GGA-PBEsol run on orthorhombic MoIrO₅ (Amm2), +1.2% isotropic strain within the (001) plane finished: theoretical band gap = 0.00 eV
HSE run on PbCdTe2 (P-6m2) finished: theoretical band gap = 0.00 eV
HSEsol run on rhombohedral BiSbTe₃ (R3m), P = 1.5 GPa finished: theoretical band gap = 0.22 eV
GW (G0W0 from PBEsol) run on tetragonal AuLi₂KO₂ (I4mm) finished: theoretical band gap = 4.60 eV
LDA run on rhombohedral WGa₃In₃O₁₂ (R3), +1% isotropic strain within the (0001) plane finished: theoretical band gap = 1.73 eV
revTPSS run on orthorhombic FeNa₂O₃ (Cmc2₁), +1% isotropic strain within the (001) plane finished: theoretical band gap = 0.41 eV
GGA-PBE run on monoclinic NiTaH (Cm), lattice fixed to that of TaVH finished: theoretical band gap = 0.00 eV
GGA-PBEsol run on tetragonal Ti₅PbBa₄O₁₅ (P4/mmm), +2.25% (001) biaxial strain, out-of-plane dimension fixed finished: theoretical band gap = 1.59 eV
HSE run on rhombohedral GaIn₂ScO₆ (R3), -0.8% strain applied along the [112̄0] axis finished: theoretical band gap = 4.26 eV
LDA run on tetragonal PtCu (P4/mmm), P = 6 GPa finished: theoretical band gap = 0.00 eV
PBE0@PBE run on β-quartz SiO₂, +1% isotropic strain within the (0001) plane finished: theoretical band gap = 8.18 eV [experiment: unstrained SiO2 (α-quartz, P3121): band gap = 8.9 eV]
RPBE run on NbMo (Cmmm), +5.4% shear strain between [010] and [001] finished: theoretical band gap = 0.00 eV